WC gives a (11-20) film of Al2CTe (about 7 Å thick (on the ordered crystal's own axes), with Se for the outermost Te) an ionization potential of 4.97 eV.

LDA predicts that neutral antisite Te on the Ge sublattice (TeGe) in trigonal As2Ge2Te5 (P-3m1, #164) (36-atom cell, from the pure elements) (remark: doubtful: it includes the strain energy of another functional's geometry) has an E_f of 0.67 eV.

SevenNet-l3i5 (machine-learned potential) gives trigonal MgS3Zn2(11-20) surface (P3m1, #156) (3.9 Å film) an E_surf of 0.36 J/m².

r²SCAN gives orthorhombic CdSe2Te2Zn3 (Cmm2, #35) a m_e* of 0.10 m₀.